DFT results

r2SCAN+rVV10 run on bare InN(10-10) surface, reaction GeH4(g) → GeH3* + H* (dissociative adsorption; GeH3 goes to the In atom and H to the N atom) at two bonded surface atoms (bare In and bare N), 1.61 nm² supercell finished: zero-point correction to the adsorption energy before reaction = 0.02 eV, zero-point correction to the reaction energy (from the separated reactants to the product) = 0.13 eV
r²SCAN run on ZrAl (Cmcm, #63), O at a vacancy of Al near Al on Zr's site (remark: not checked against measurements; may not be converged with the cell's size; may depend on the cell's size) finished: formation energy relative to that of interstitial O next to a vacancy of Zr = -0.66 eV
HSE06 on r2SCAN geometries run on Ga-Zn-O in the amorphous phase (Ga:Zn at. ratio 5:1), O atom (neighbours Ga at 1.82 Å (which has 4 O), Ga at 1.89 Å (5 O), Zn at 2.02 Å (4 O); 2.53 Å from the defect) at an O vacancy holding one H (charge +1; as H on metal; the missing O was bonded to 2 Ga and 1 Zn; nearest metals Ga at 1.8 Å, Ga at 2.2 Å, Zn at 2.4 Å, Ga at 2.9 Å and Ga at 3.1 Å) (remark: such values missed their lab check; a learned potential made the glass) finished: quadrupole coupling C_Q of ¹⁷O = 5.12 MHz, field-gradient asymmetry η = 0.70
optB86b-vdW on r2SCAN geometries run on nickel disilicide (NiSi₂) (Fm-3m, #225), Ir replacing Ni (IrNi), chemical potentials bounded by the elemental phases or spontaneous vacancy formation, competing compounds not considered (remark: not checked against measurements) finished: solution energy (Ni-rich, Ir from bulk Ir) = -0.58 eV, solution energy (Si-rich, Ir from bulk Ir) = -1.57 eV